ZrZn8 (I4/mmm); DFT (r2SCAN); mean Bader basin volume (Zr): 15.3 Å³; mean Bader basin volume (Zn): 15.1 Å³
CsLi2(SH)3 (P21/m); DFT (r2SCAN); hole mass (along b): 2.0 m_e; hole mass (at 11° from [101]): 9.3 m_e; hole mass (at 8° from [10−1]): 12 m_e
CuAuSbTe (R-3m); DFT (r2SCAN); mean Bader charge (Cu): 0.22 e; mean Bader charge (Au): -0.50 e; mean Bader charge (Sb): 0.61 e; mean Bader charge (Te): -0.32 e
LaBiIn2Te4 (P2/m); r2SCAN+rVV10; states at Fermi level with spin-orbit coupling: 0.11 per eV per atom
AgPd4O8 (C2/m); DFT (r2SCAN); formation energy: -0.4 eV/atom
IrPt3 (R-3m); DFT (r2SCAN); volume: 15 Å³/atom
Ca3ZnO4 (Pmn21); DFT (r2SCAN); bulk modulus: 95 GPa
Cs2CaSnBr6 (Fm-3m); r2SCAN+rVV10; calculated least direct gap: 3.42 eV; calculated band gap with spin-orbit coupling: 3.33 eV
BaIrCu2 (R-3m); DFT (r2SCAN); states at the Fermi level: 0.48 per eV per atom
Sr4Ta3O10 (I4/mmm); DFT (r2SCAN); formation energy: -3.1 eV/atom
SrLa2PtO6 (P21/c); DFT (r2SCAN); electron mass (along b): 1.4 m_e; electron mass (along a): 2.4 m_e; electron mass (normal to the ab plane): 3.0 m_e
CsNiPuS3 (Cmcm); r2SCAN+rVV10; sizes of spin moments (with spin-orbit coupling, Ni): 1.02 μB; sizes of spin moments (with spin-orbit coupling, Pu): 4.01 μB; net spin moment (with spin-orbit coupling): 2.85 μB per formula unit
TiPt14Cu (P4/mmm); DFT (r2SCAN); electrons per atom (filled shells, Ti 3d): 2.7; band centre from the Fermi level (filled shells, Ti 3d): -3.08 eV; electrons per atom (filled shells, Pt 5d): 8.9; band centre from the Fermi level (filled shells, Pt 5d): -3.48 eV; electrons per atom (filled shells, Cu 3d): 9.7; band centre from the Fermi level (filled shells, Cu 3d): -2.31 eV
Rb2LiTaSe4 (Fddd); r2SCAN+rVV10; volume: 32 Å³/atom
Nb4GaB (P4/mcc); DFT (r2SCAN); permittivity at 633 nm (ε1): 1.9; permittivity at 633 nm (ε2): 30
Ag6PaCl12 (R-3); r2SCAN+rVV10; resistivity times mean free path along worst axis: 703 ×10⁻¹⁶ Ω m²
Ag2ZrBr6 (R-3); r2SCAN+rVV10; nearest neighbours (Zr–Br): 2.65 Å; nearest neighbours (Ag–Br): 2.80 Å
Ba2Pd6P3 (P-62m); DFT (r2SCAN); field gradient Vzz (Ba): 1.12 ×10²¹ V/m²; field gradient's asymmetry (Ba): 0.00; quadrupole coupling size (Ba): 6.38 MHz; highest NQR line (Ba): 3.19 MHz; field gradient Vzz (P): -2.85 ×10²¹ V/m²; field gradient's asymmetry (P): 0.15
Eu2InSbO7 (Imma); DFT (r2SCAN); net magnetic moment: 1.1 μB/atom
Hf9Mo4Si (P63/mmc); DFT (r2SCAN); states at the Fermi level per eV per atom of its element (Hf 5d): 0.55; states at the Fermi level per eV per atom of its element (Mo 4d): 0.54; states at the Fermi level per eV per atom of its element (Si 3p): 0.21
CaCuGeO4·H2O (P21/c); r2SCAN+U; volume: 11 Å³/atom
TiVMoO6 (P42nm); r2SCAN+U; mean Bader charge (Ti): 2.41 e; mean Bader charge (V): 2.03 e; mean Bader charge (Mo): 2.67 e; mean Bader charge (O): -1.19 e
C10H19NO (P21); r2SCAN+rVV10; nearest neighbours (H–N): 1.02 Å; nearest neighbours (C–H): 1.09 Å; nearest neighbours (C–O): 1.24 Å
Fr2RbH3 (I4/mmm); hybrid DFT (HSE06); calculated least direct gap: 3.02 eV; calculated band gap with spin-orbit coupling: 2.98 eV; calculated least direct gap with spin-orbit coupling: 2.98 eV